Computed values

Calculations on Ta₃Te(100) surface (Cmcm) with DFT-r2SCAN yield a specific surface energy of 0.03 J/m2.
With r2SCAN+rVV10, we obtain for BiCoS₅Y (P2₁) a volume of 20.0 Å³/atom.
With DFT-r2SCAN, we obtain for Co7Ge (Cmcm) a mass per unit volume of 8.93 g/cm3, a cohesive energy of the solid of 4.58 eV atom⁻¹ and a DOS at E_F of 0.751 per eV per atom.
With r2SCAN+U, we obtain for Mn₅O₈ (C2/m) a net spin moment of 0.00 Bohr magnetons per atom.
Calculations on the (110) surface of MgB2O4 (C2/c) with DFT-r2SCAN yield a specific surface energy of 0.70 J/m2.
With r2SCAN+U+rVV10, we obtain for Mn₂O₆SiSn (Cmmm) a theoretical bandgap energy of 0.14 eV.
Calculations on Ca₂GaN₃Sn (C2/m) with DFT-r2SCAN yield a mass per unit volume of 4.85 g/cm3, a ΔE vs. competing phases of 81 meV per atom and a cohesive energy of the solid of 4.21 eV atom⁻¹.
With r2SCAN+U, we obtain for BCuO₃ (R3̄c) a formation enthalpy of -1.54 eV atom⁻¹.
Calculations on Rb4AgAu3 (Im-3m) with DFT-r2SCAN yield a formation enthalpy of -0.19 eV atom⁻¹.
Calculations on K₂Mg₂O₆Te (C2/m) with DFT-r2SCAN yield a volume of 13.8 Å³/atom.
With DFT-HSE06, we obtain for Ba₃InSb₄Y (P2₁2₁2₁) a net spin moment of 0.00 Bohr magnetons per atom.
Calculations on the (10-12) surface of Ti2Mn2GaC3 (P63/mmc) with DFT-r2SCAN yield an electron work function of 4.09 eV.
With DFT-r2SCAN, we obtain for Mn7B3 (P63mc) a shear modulus G of 82 GPa and a Young modulus of 195 GPa.
Calculations on Fe₆HMn (I4/mmm) with DFT-r2SCAN yield a volume of 10.8 Å³/atom.
Calculations on Bi₃Ni₃Ti₂ (C2/m) with r2SCAN+rVV10 yield a formation enthalpy of -0.25 eV atom⁻¹.
Calculations on La2Mg2Te5 (P42/nmc) with DFT-r2SCAN yield a net spin moment of 0.00 Bohr magnetons per atom.